Simulation summary

1. C₆H₇N₃O₃ [P2₁/c, #14], +0.8% biaxial strain in the (001) plane: HSE06+D3(BJ) (remark: doubtful) orientationally averaged effective hole mass (harmonic average) 5.115 m_0
2. Al₄PAs₃ [Amm2, #38]: GGA-PBEsol orientationally averaged effective hole mass (harmonic average) 0.255 m_0, VRH shear modulus G 40.94 GPa, E_VRH 104.1 GPa, VRH Poisson's ratio 0.271, calculated Vickers hardness (empirical relation) 6.181 GPa